First-principles data

* amorphous In-Ga-Zn oxide (In:Ga:Zn = 1:3:2), O atom (bonded to 2 Ga and 1 Zn; 3.07 Å from the defect) at an O vacancy holding two H (charge 0; as two H on metals; the missing O was bonded to 1 Ga and 3 Zn; nearest metals Zn at 1.7 Å, Zn at 2.0 Å, Ga at 2.3 Å, Zn at 2.9 Å and Ga at 3.2 Å): r²SCAN (remark: such values missed their lab check; a learned potential made the glass) quadrupole coupling C_Q of ¹⁷O 6.40 MHz, field-gradient asymmetry η 0.28
* amorphous Ga-Zn-O with Ga:Zn = 1:2, O atom (bonded to 1 Ga and 2 Zn; 3.50 Å from the defect) at an O vacancy (charge 0; the missing O was bonded to 1 Ga and 3 Zn; nearest metals Zn at 1.7 Å, Zn at 1.8 Å, Zn at 1.9 Å, Ga at 3.0 Å and Zn at 3.2 Å): HSE06 on r2SCAN geometries (remark: such values missed their lab check; a learned potential made the glass; includes a lasting rearrangement of the glass; the sign means little, as η is near 1) quadrupole coupling C_Q of ¹⁷O 3.81 MHz
* a-Ga2O3, O atom (bonded to 3 Ga; to 4 Ga without the defect; 3.97 Å from the defect) at interstitial H (charge +1; as a hydroxyl; nearest metals Ga at 2.4 Å, Ga at 2.5 Å, Ga at 2.7 Å, Ga at 3.0 Å and Ga at 3.5 Å): r²SCAN (remark: such values missed their lab check; a learned potential made the glass; includes a lasting rearrangement of the glass) quadrupole coupling C_Q of ¹⁷O 5.32 MHz, field-gradient asymmetry η 0.34
* amorphous In2O3, O atom (bonded to 4 In; 3.12 Å from the defect) at an O vacancy (charge +2; the missing O was bonded to 3 In; nearest metals In at 2.3 Å, In at 2.3 Å, In at 2.6 Å, In at 3.0 Å and In at 3.5 Å): HSE06 on r2SCAN geometries (remark: such values missed their lab check; a learned potential made the glass; includes a lasting rearrangement of the glass) quadrupole coupling C_Q of ¹⁷O 3.87 MHz
* amorphous Ga-Zn-O with Ga:Zn = 2:1, O atom (bonded to 2 Ga and 1 Zn; 2.97 Å from the defect) at an O vacancy holding one H (charge -1; as H on metal; the missing O was bonded to 3 Ga; nearest metals Ga at 1.2 Å, Ga at 1.8 Å, Ga at 2.8 Å, Ga at 2.9 Å and Zn at 3.5 Å): HSE06 on r2SCAN geometries (remark: such values missed their lab check; a learned potential made the glass; metals trap two of the electrons; the sign means little, as η is near 1) quadrupole coupling C_Q of ¹⁷O -3.95 MHz
* amorphous In-Zn-O with In:Zn = 1:5, O atom (bonded to 4 Zn; 2.86 Å from the defect) at an O vacancy holding one H (charge -1; as H on metal; the missing O was bonded to 2 In and 2 Zn; nearest metals Zn at 1.8 Å, In at 2.3 Å, In at 2.4 Å, Zn at 2.7 Å and Zn at 3.6 Å): r²SCAN (remark: such values missed their lab check; a learned potential made the glass; it may ionize in a larger cell; metals trap two of the electrons, and in HSE06 such forms are almost never as stable as charge +1) quadrupole coupling C_Q of ¹⁷O 1.63 MHz, field-gradient asymmetry η 0.58
* a-InGaZnO (In:Ga:Zn = 1:4:1), O atom (bonded to 3 Ga; 3.75 Å from the defect) at an O vacancy (charge 0; the missing O was bonded to 3 Ga; nearest metals Ga at 1.5 Å, Ga at 1.7 Å, Ga at 2.5 Å, Ga at 3.3 Å and Ga at 3.5 Å): LAK on r2SCAN geometries (remark: such values missed their lab check; a learned potential made the glass) quadrupole coupling C_Q of ¹⁷O 5.97 MHz
* amorphous In-Zn oxide (In:Zn = 5:1), O atom (bonded to 3 In and 1 Zn; 3.76 Å from the defect) at an O vacancy holding two H (charge 0; as two H on metals; the missing O was bonded to 3 In; nearest metals In at 1.8 Å, In at 2.3 Å, In at 2.4 Å, In at 3.1 Å and In at 3.3 Å): HSE06 on r2SCAN geometries (remark: such values missed their lab check; a learned potential made the glass) quadrupole coupling C_Q of ¹⁷O -4.22 MHz
* amorphous In-Ga-O with In:Ga = 1:1, O atom (bonded to 2 In and 1 Ga; 3.31 Å from the defect) at an O vacancy with one H 3.4 Å away (charge -1; as H on metal; the missing O was bonded to 3 In and 1 Ga; the metals nearest to the vacant site are In at 1.5 Å, In at 2.0 Å, Ga at 2.2 Å, In at 3.3 Å and Ga at 3.6 Å): r²SCAN (remark: such values missed their lab check; a learned potential made the glass; metals trap two of the electrons, and in HSE06 such forms are almost never as stable as charge +1) quadrupole coupling C_Q of ¹⁷O 4.82 MHz, field-gradient asymmetry η 0.58
* a-InGaZnO (In:Ga:Zn = 3:2:1), O atom (bonded to 2 In and 1 Ga; 3.35 Å from the defect) at an O vacancy (charge +2; the missing O was bonded to 1 In, 2 Ga and 1 Zn; nearest metals In at 2.3 Å, Zn at 2.4 Å, Ga at 2.6 Å, Ga at 2.7 Å and Ga at 3.1 Å): r²SCAN (remark: such values missed their lab check; a learned potential made the glass) quadrupole coupling C_Q of ¹⁷O -3.32 MHz, field-gradient asymmetry η 0.43
* amorphous In-Ga oxide (In:Ga = 1:5), O atom (bonded to 2 In and 1 Ga at 1.98 to 2.12 Å), defect-free, quenched sample 7: r2SCAN with semicore states (remark: such values missed their lab check; a learned potential made the glass) quadrupole coupling C_Q of ¹⁷O 4.23 MHz
* amorphous Ga-Zn-O with Ga:Zn = 1:1, O atom (bonded to 1 Ga and 2 Zn; 3.34 Å from the defect) (the lower in coupling of 2 such) at an O vacancy (charge 0; the missing O was bonded to 1 Ga and 3 Zn; nearest metals Zn at 1.5 Å, Zn at 1.6 Å, Zn at 1.9 Å, Ga at 1.9 Å and Zn at 3.7 Å): HSE06 on r2SCAN geometries (remark: such values missed their lab check; a learned potential made the glass) quadrupole coupling C_Q of ¹⁷O 5.32 MHz
* amorphous Ga-Zn oxide (Ga:Zn = 5:1), O atom (bonded to 2 Ga and 1 Zn; 2.88 Å from the defect) at an O vacancy holding two H (charge 0; as two H on metals; the missing O was bonded to 3 Ga; nearest metals Ga at 1.8 Å, Ga at 2.1 Å, Ga at 2.2 Å, Ga at 3.1 Å and Zn at 3.4 Å): r²SCAN (remark: such values missed their lab check; a learned potential made the glass) quadrupole coupling C_Q of ¹⁷O 5.33 MHz, field-gradient asymmetry η 0.61
* amorphous InGaZnO4 generated with a cooling rate of 3 K/ps, O atom (bonded to 2 In and 2 Ga; 2.96 Å from the defect) at an O vacancy holding one H (charge -1; as H on metal; the missing O was bonded to 1 In, 1 Ga and 1 Zn; nearest metals Zn at 1.7 Å, In at 2.0 Å, Ga at 2.6 Å, Ga at 3.4 Å and Ga at 3.6 Å): r²SCAN (remark: such values missed their lab check; a learned potential made the glass; metals trap two of the electrons, and in HSE06 such forms are almost never as stable as charge +1) quadrupole coupling C_Q of ¹⁷O -2.57 MHz, field-gradient asymmetry η 0.73
* amorphous In-Ga-Zn oxide (In:Ga:Zn = 2:3:1), O atom (bonded to 2 Ga and 1 Zn at 1.82 to 1.99 Å), defect-free, quenched sample 5: r2SCAN with semicore states (remark: such values missed their lab check; a learned potential made the glass) quadrupole coupling C_Q of ¹⁷O 5.60 MHz
* amorphous Ga-Zn oxide (Ga:Zn = 1:5), O atom (bonded to 4 Zn; 1.68 Å from the defect) at interstitial H (charge +1; as a hydroxyl; nearest metals Zn at 2.3 Å, Zn at 2.4 Å, Zn at 2.4 Å, Ga at 2.6 Å and Zn at 3.1 Å): HSE06 on r2SCAN geometries (remark: such values missed their lab check; a learned potential made the glass; includes a lasting rearrangement of the glass) quadrupole coupling C_Q of ¹⁷O 3.17 MHz